Q: What does RPBE on rescaled r²SCAN geometries give for the Mn-Mn pair (Mn on Cu's site) in Cu (Fm-3m) (108-site supercell) (remark: the same calculation in r2SCAN missed its lab check on indium's pairs in Cu and Ag)?
A: The binding energy (most stable structure identified, positive for attraction and negative for repulsion) is 0.042 eV.

Task: estimate the r²SCAN result for the complex formed by two interstitial nitrogen atoms in Mo (No. 229) (108-atom host supercell) (remark: not checked against measurements; the interaction reaches far, so further shells and periodic images may matter).
Answer: binding energy (most stable structure identified, positive for attraction and negative for repulsion) 0.341 eV

Q: What does RPBE on rescaled r²SCAN geometries give for the F-S pair (F off-centre on a vacant Ru site and S on Ru's site) in Ru (P63/mmc) (96-site supercell, 2.53 Å apart, on lattice sites 2.71 Å apart, sharing no host neighbours, F beside 3 Ru) (remark: the same calculation in r2SCAN missed its lab check on indium's pairs in Cu and Ag; may include binding to the vacancy beside F; the interaction reaches far, so further shells and periodic images may matter)?
A: The E_b (positive if bound) is 1.212 eV.

Task: estimate the RPBE on rescaled r²SCAN geometries result for the H_i-O_i defect pair in Rh (No. 225) (108-atom host supercell) (remark: not checked against measurements).
Answer: binding energy (most stable structure identified, positive for attraction and negative for repulsion) 0.009 eV

Q: What does PBEsol on rescaled r²SCAN geometries give for the H-O pair (interstitial H and interstitial O) in Al (Fm-3m) (108-site supercell, 3.43 Å apart, sharing no host neighbours, H beside 4 Al, O beside 4 Al) (remark: not checked against measurements)?
A: The E_b (positive if bound) is 0.020 eV.

Task: estimate the RPBE-D3(0) on r²SCAN+rVV10 geometries result for one Si atom on free-standing monolayer h-BN with a six-atom hole (one ring) (remark: barely checked against measurements).
Answer: energy released on binding the free atom at its most stable site 6.36 eV and ΔE_trap at the deepest site (relative to a pristine-sheet adatom, negative if trapped) -5.70 eV

Task: estimate the PBEsol on rescaled r²SCAN geometries result for the Ti_Al-H_i pair in RuAl (No. 221) (CsCl-type, supercell with 108 lattice sites) (remark: not checked against measurements).
Answer: binding energy (most stable structure identified, positive for attraction and negative for repulsion) 0.145 eV

Q: What does r²SCAN give for the C_i-N_i defect pair in Co (No. 225) (108-site supercell, C–N distance 2.65 Å, 2 shared host neighbors, C coordinated by 6 Co and N by 6 Co) (remark: not checked against measurements; r2SCAN overstates cobalt's moment)?
A: The E_b (positive if bound) is 0.044 eV.

Task: estimate the rev-vdW-DF2 on r²SCAN+rVV10 geometries result for one F atom on free-standing graphene with a trivacancy (remark: barely checked against measurements).
Answer: energy released on binding the free atom at its most stable site 5.29 eV, deepest-site energy with respect to half a F2 molecule -4.12 eV and ΔE_trap at the deepest site (relative to a pristine-sheet adatom, negative if trapped) -3.40 eV

Q: What does RPBE on rescaled r²SCAN geometries give for the Ge_Si–C_Ni pair with C off-center in NiSi (No. 62) (MnP structure, 96-atom host supercell, relaxed distance 3.04 Å, ideal site distance 2.39 Å, no common host neighbors, C with 4 Si and 1 Ni neighbors) (remark: not checked against measurements; may include binding to the vacancy beside C)?
A: The E_b (positive if bound) is 0.150 eV.